DFT results

## Ru self-diffusion along the Σ7 (21-30)[0001] symmetric tilt grain boundary in hcp Ru
r²SCAN results
remark: this method missed its lab check; may depend on the cell's width
migration barrier of the Ru self-interstitial (along [4-510]): 2.84 eV

## Pt_6/h-BN monolayer, lowest-energy geometry found, no chemical reaction with the support
rev-vdW-DF2 results
remark: the same calculation in r2SCAN+rVV10 missed its lab check; a cluster changed between flat and heaped in this method; the flat form isn't level
binding energy per atom against isolated adatoms (positive if bound): 1.95 eV
energy to detach one atom as an isolated adatom: 2.98 eV
energy per atom relative to the bulk metal: 2.15 eV
energy to split into adsorbed clusters of 4 and 2 atoms: 3.88 eV
energy to split into adsorbed clusters of 3 and 3 atoms: 3.66 eV

## Mo vacancy next to an sulfur vacancy in free-standing monolayer 2H-MoS<sub>2</sub>
r2SCAN+rVV10 + SOC results
remark: such values missed their lab check
transition level above valence band (+1/0): -0.10 eV
transition level below conduction band (+1/0): 1.83 eV
transition level relative to the vacuum level (+1/0): -6.22 eV
transition level above valence band (0/-1): 0.98 eV
transition level below conduction band (0/-1): 0.75 eV
transition level relative to the vacuum level (0/-1): -5.14 eV

## ligand-exchange pathway from Ti(CH<sub>3</sub>)Cl<sub>3</sub> + AlH<sub>3</sub> to TiHCl<sub>3</sub> + AlH<sub>2</sub>(CH<sub>3</sub>) in the gas phase
ωB97X-D3(BJ) results
transition-state entropy at 298 K and 1 bar (relative to the separated reactants, singlet path, step 2 of 2): -158.6 J/(mol K)
zero-point contribution to the transition-state enthalpy (relative to the separated reactants, singlet path, step 2 of 2): 14.9 kJ/mol